{"compound": "indium(II) selenide", "space_group": "No. 160", "system": "2D sheet, 2 layers", "method": "PBEsol+D3(BJ)", "ionization energy [eV]": 5.47}
{"compound": "LiSbF2Br2", "space_group": "Pmn21", "method": "PBEsol", "formation energy [eV per atom]": -1.76}
{"compound": "Zn2Mg3O5", "space_group": "No. 71", "system": "(010) surface, 6.4 Å film", "method": "HSE06@PBE", "ionization energy [eV]": 6.50}
{"compound": "In5AlTeSe3S2", "system": "2D sheet", "method": "PBE", "remark": "doubtful", "electron affinity [eV]": 4.21}
{"compound": "tetragonal hafnium(IV) oxide", "system": "(101) surface, 11.9 Å film", "method": "r²SCAN", "ionization energy [eV]": 7.05}
{"compound": "Sc3GaAl4N8", "space_group": "R-3m", "method": "PBEsol", "electron effective mass [electron masses]": 0.37}
{"compound": "bcc caesium", "method": "LDA", "bulk modulus [GPa]": 3, "measured": "bulk modulus = 1.63 GPa (298 K)"}
{"compound": "Ta2GeSi3", "space_group": "No. 38", "system": "(010) surface, 9.3 Å film", "method": "PBEsol", "mean distance to the nearest neighbour [Å]": 2.638, "distance between the film's outermost nuclei [Å]": 7.424, "shortest distance between two atoms [Å]": 2.588}
{"compound": "Ni2GeSi", "space_group": "No. 25", "system": "(110) surface, 6.9 Å film", "method": "r²SCAN", "density of states within about 0.2 eV of the Fermi level [states/eV per atom]": 0.349}
{"compound": "CoMnAs", "space_group": "No. 25", "system": "(100) surface, 8.8 Å film", "method": "PBEsol", "density of states within about 0.2 eV of the Fermi level [states/eV per atom]": 0.925, "spin polarisation near the Fermi level [%]": -0.60, "largest spin moment on one atom [μB]": 3.421}
{"compound": "Ti2TaHfGe4Si4", "space_group": "No. 21", "method": "PBEsol", "mean distance from Ta to its 10 nearest neighbours [Å]": 2.735}
{"compound": "WC-type niobium(III) nitride", "system": "(11-20) surface, 10.3 Å film", "method": "PBEsol", "surface energy [J/m²]": 3.21}
{"compound": "GaInPAs", "space_group": "No. 160", "system": "(11-20) surface, 6.1 Å film", "method": "PET-MAD-S 1.6 (machine-learned potential)", "surface energy [J/m²]": 0.65}
{"compound": "TaNbC2", "space_group": "R-3m", "method": "optB86b-vdW", "density of states within about 0.2 eV of the Fermi level [states/eV per atom]": 0.346, "mean Fermi velocity [10⁵ m/s]": 7.384}
{"compound": "cristobalite-type BPO4", "space_group": "I-4", "system": "neutral P vacancy, 30-atom cell, from the pure elements", "method": "SevenNet-l3i5 (machine-learned potential)", "formation energy [eV]": 15.19}
{"compound": "GaInSTe", "space_group": "No. 31", "system": "(100) surface, 4.1 Å film", "method": "LDA", "ionization energy [eV]": 5.48}
{"compound": "TaNb6P7", "space_group": "P-6m2", "system": "neutral Nb vacancy (site 2 of 3), 42-atom cell, from the pure elements", "method": "SevenNet-0 (machine-learned potential)", "formation energy [eV]": 2.33}
{"compound": "AlMg", "space_group": "No. 10", "system": "lithium-for-magnesium substitution (13-fold site), 8.33% Li", "method": "PBEsol", "lattice constant a [Å]": 5.076, "lattice constant b [Å]": 3.011, "lattice constant c [Å]": 7.540, "mean distance from the doped site to its 13 nearest neighbours [Å]": 3.064, "change in volume per atom [%]": -0.907}
{"compound": "Cu2Sc2Sr3O5S2", "space_group": "No. 139", "system": "selenium-for-sulfur substitution, 1 in 4", "method": "SevenNet-0 (machine-learned potential)", "substitution energy [eV]": 0.08}
{"compound": "GST-124", "space_group": "No. 160", "system": "2D sheet, 1 layer", "method": "rev-vdW-DF2", "remark": "doubtful", "ionization energy [eV]": 5.31}
{"compound": "zinc-blende cadmium monoxide", "system": "(110) surface, 9.1 Å film", "method": "PBE", "mean distance to the nearest neighbour [Å]": 2.162, "distance between the film's outermost nuclei [Å]": 7.256, "shortest distance between two atoms [Å]": 2.091}
{"compound": "Hf8N5", "space_group": "No. 115", "method": "AM05", "density of states within about 0.4 eV of the Fermi level [states/eV per atom]": 0.450}
{"compound": "AlB2N3", "space_group": "I-4m2", "system": "(100) surface, 4.1 Å film", "method": "PBEsol+D3", "remark": "doubtful: it includes the strain energy of another functional's geometry", "surface energy [J/m²]": 3.20}
{"compound": "Hg2Cs", "space_group": "No. 227", "system": "tin-for-mercury substitution, 6.25% Sn", "method": "r²SCAN", "remark": "doubtful", "density of states within about 0.4 eV of the Fermi level [states/eV per atom]": 0.629}